First-principles data

We ran r2SCAN+SOC on Cu4Ge (space group P4/nbm) and found that its formation energy per atom is 0.16 eV atom⁻¹.

When Pb4P5N3 (space group R3) is calculated with r²SCAN, the formation energy per atom is 0.19 eV atom⁻¹.

We ran LAK on Ni3GeSi2 (space group Pmm2) (remark: doubtful: it includes the strain energy of another functional's geometry) and found that its formation energy per atom is -0.18 eV atom⁻¹.

When Ga2NiHf (space group Cmcm) is calculated with HSE, the formation energy per atom is -0.60 eV atom⁻¹.